Li₂CuSi₂ (space group I4₁/amd, tetragonal) / DFT (PBEsol) / ΔH_f: -0.24 eV per atom
LiBeSnF5 (space group C2/m) / r²SCAN+rVV10 / ΔH_f: -2.95 eV per atom